Calculated properties

At the DFT-HSE06 level, AgScZn4 in P63mc shows an atomic volume of 16.4 Å3/atom. At the vdW-DF level, BaFGeKO3 in P-6m2 shows an effective mass of electrons of 0.62 m₀. Experimentally, unstrained SiO2 (phase not stated) has a band gap of 9.0 eV (300 K). According to GLLB-SC, SiO2 (silica) in P1 (ε_[100] = +1%, uniaxial) has a theoretical E_gap of 10.42 eV. According to DFT-r2SCAN, Be2Cd3STe4 in Cm has an atomic volume of 27.6 Å3/atom.